r2SCAN+rVV10 predicts that a regular Hf-O bond near the interface of HfO2/nitrided SiO2 on Si(001) (1.1 Å into the amorphous SiO2 from interface 2, the first interface of SiO2 with HfO2, total charge 0, reaction: Hf-O + HF → Hf-F + H-O) (remark: one path at one site in one model; may include a change elsewhere in the stack; the end is hardly a minimum; not checked against measurements) has a ΔEFS vs. neutral site + HF(g) of 1.11 eV.
r2SCAN gives a-Al2O3/a-SiO2 interface with a nearby oxygen vacancy (6.1 Å into the amorphous SiO2 from interface 1, total charge 0, reaction: among the atoms of Si-Si + HF, a step that breaks F-H and forms Si-H and Si-F) (remark: one path at one site in one model; may include a change elsewhere in the stack; not checked against measurements) a ΔEFS vs. neutral site + HF(g) of -4.43 eV.
RPBE predicts that an O vacancy near the interface of orthorhombic Hf0.5Zr0.5O2(100) on amorphous SiO2 (1.8 Å into the amorphous SiO2 from interface 1, total charge 0, reaction: Si-Si + HF → Si-F + H-Si) (remark: one path at one site in one model; an end point may not be fully relaxed; may include a change elsewhere in the stack; the path dips below its end; the products have a lower arrangement; not checked against measurements) has a ΔEFS vs. neutral site + HF(g) of 0.66 eV.